Crystal & Space group & Case & Theory & Remark & Result \\
\hline
Zn$_3$Cu$_2$MgO$_6$ & R3 & - & DFT-PBE & - & DOS within ~0.4 eV of E$_F$ 0.447 states/eV per atom; spin polarization near the Fermi level -61.82 %; maximum spin magnetic moment on a single atom 0.594 μB \\
Pb$_5$Na & P-42$_1$m & - & DFT-PBEsol & - & DOS within ~0.4 eV of E$_F$ 0.421 states/eV per atom \\
VMo2NbO8 & Pmmm & at 6 GPa & DFT (r2SCAN) & doubtful & DOS within ~0.4 eV of E$_F$ 0.566 states/eV per atom \\
Al$_3$MgB$_8$ & Fmmm & - & optB88-vdW & - & DOS within ~0.4 eV of E$_F$ 0.107 states/eV per atom \\
Bi$_2$Se & P-3m1 & +3% biaxial strain in the (10-10) plane, other dimensions held & revPBE & doubtful & DOS within ~0.4 eV of E$_F$ 0.485 states/eV per atom \\
Ta5W2C7 & R-3m & at 5 GPa & DFT-PBE & - & DOS within ~0.4 eV of E$_F$ 0.361 states/eV per atom \\
CrNi2B3 & Amm2 & - & DFT-PBEsol & - & DOS within ~0.4 eV of E$_F$ 0.533 states/eV per atom \\
NbTa$_2$C$_3$ & C2/m & Immm order & DFT-PBE & - & DOS within ~0.4 eV of E$_F$ 0.335 states/eV per atom \\
ReW$_3$S$_4$Se$_4$ & P3m1 & at 4 GPa & PBE+D3(BJ) & - & DOS within ~0.4 eV of E$_F$ 0.225 states/eV per atom \\
Co$_8$WTaTi$_2$ & R3m & +1% biaxial strain in the (0001) plane & DFT-PBE & - & DOS within ~0.4 eV of E$_F$ 1.547 states/eV per atom; spin polarization near the Fermi level -11.61 %; maximum spin magnetic moment on a single atom 0.605 μB; strain energy 3.071 meV atom⁻¹; average in-plane stress (σ$_{xx}$ + σ$_{yy}$)/2 (tensile > 0) 4.222 GPa \\
ReMo$_3$S$_8$ & P-6m2 & - & r²SCAN+rVV10 & - & DOS within ~0.4 eV of E$_F$ 0.244 states/eV per atom \\
cementite (Fe3C) & Pnma & - & DFT-PBEsol & - & DOS within ~0.4 eV of E$_F$ 0.981 states/eV per atom; spin polarization near the Fermi level -3.63 %; maximum spin magnetic moment on a single atom 1.828 μB \\